Formula	Space group	System	Functional	Remark	Result
amorphous InGaZnO₄ quenched at 3 K/ps	-	Zn atom (bonded to 4 O; 3.34 Å from the defect) at an O vacancy holding two H (charge 0; as two H on metals; the missing O was bonded to 3 In and 1 Zn; nearest metals Zn at 1.9 Å, In at 2.2 Å, In at 2.2 Å, In at 2.3 Å and Ga at 3.1 Å)	r2SCAN meta-GGA	such values missed their lab check; a learned potential made the glass	QCC C_Q for Zn-67 15.8 MHz; asymmetry parameter η of the electric field gradient tensor 0.56
amorphous In-Ga-Zn-O (In:Ga:Zn = 1:1:2)	-	In atom (bonded to 6 O at 2.07 to 2.38 Å), defect-free, quenched sample 6	r²SCAN with semicore states	such values missed their lab check, which had only other elements; a learned potential made the glass	¹¹⁵In C_Q -284 MHz
h-BN	P6₃/mmc, #194	V_N defect, at the measured lattice, charge 0, spin 1/2, about Cs symmetry, nucleus: N with 3 B at 1.44 to 1.46 Å, 1.44 Å from the atom with the most spin, mean of 2 alike	HSE06 hybrid DFT	-	smallest-magnitude principal value of the ¹⁴N hyperfine tensor 4.21 MHz; nitrogen-14 hyperfine interaction tensor eigenvalue with the middle absolute value 4.79 MHz; largest-magnitude principal value of the ¹⁴N hyperfine tensor 7.02 MHz; core-polarization contribution to the ¹⁴N isotropic hyperfine coupling constant -0.01 MHz
m-HfO₂	-	Si_Hf–Nᵢ, charge 0, spin 1/2, about C1 symmetry, nucleus: N with 1 O at 1.33 Å, 1 Si at 1.87 Å and 2 Hf at 2.32 to 2.77 Å, part of the defect and with the most spin	HSE06 hybrid DFT	this charge is never the stable one	integrated p spin density inside the atomic PAW sphere 0.480 electrons
the gas-phase reaction ZrCl3(OPh) → ZrCl3 + OPh	-	-	a collision-limit estimate on ωB97M-V//PBE0-D3(BJ)	not checked against measurements	upper bound on log10(k∞/s⁻¹) at 200 °C -26.7; upper bound on log10(k∞/s⁻¹) at 300 °C -18.8; upper bound on log10(k∞/s⁻¹) at 400 °C -13.3
zinc-blende Si₀.₅Ge₀.₅	-	V_Ge defect, an ordered alloy, charge -1, spin 1/2, about Cs symmetry	PBEsol on HSE06 geometries	a lower, rearranged state exists; the state is in doubt; the ground state is unsure	combined contribution of all germanium atoms to the net spin magnetisation 0.34 electrons; combined contribution of all silicon atoms to the net spin magnetisation 0.66 electrons
HfO₂ in the tetragonal P42/nmc structure with Sr replacing 3.12% of the cations, charge-balanced by vacancies on 1.56% of the O sites	-	clamped to the polar phase's (111) plane at +2% biaxial strain, in its own lowest orientation, one quasi-random Hf31SrO63 cell	GGA-PBEsol	not checked against measurements; the tetragonal cell is distorted, and is tetragonal only on average	mean electronic dielectric constant 5.05
free pair of neutral helium and vanadium atoms	-	lowest electronic state found, relative to the separate atoms	scalar-relativistic LDA	not checked against measurements	E_int at R = 1.2 Å 4.063 eV; E_int at R = 1.3 Å 2.245 eV; E_int at R = 1.4 Å 1.164 eV; E_int at R = 1.5 Å 0.548 eV; E_int at R = 1.6 Å 0.216 eV; E_int at R = 1.8 Å -0.015 eV
aqueous conversion of [La(OH)(H2O)7]²⁺ (dodecahedral, singlet) to [La(OH)(H2O)6]²⁺ (pentagonal bipyramidal, singlet)	-	balanced by liquid water	PBE0-D3(BJ)/SMD//B3LYP-D4 with no outer waters	not checked against measurements	standard Gibbs energy change at 25 °C 0.4 kJ mol⁻¹
gas-phase dissociative electron attachment e⁻ + TaF4(SMe) → TaF3(SMe)⁻ + F	-	-	ωB97M-V//ωB97X-D3(BJ)	not checked against measurements	0 K thermochemical threshold energy 4.32 eV
gaseous SiCl(NH2)	-	name: amidochlorosilicon	PBE0-D3(BJ)//ωB97X-D3(BJ)	not checked against measurements	vertical ionization potential 9.37 eV; adiabatic IP 8.83 eV; electron affinity (adiabatic) 0.29 eV; vertical detachment energy of the anion 1.20 eV
gas-phase reaction Se(nPr)2 → Se(nPr) + nPr	-	-	PBE0-D3(BJ)	-	bond dissociation enthalpy (BDE) at 298 K 260.9 kJ mol⁻¹; ΔS_rxn at 298 K and 1 bar 200 J/(mol K)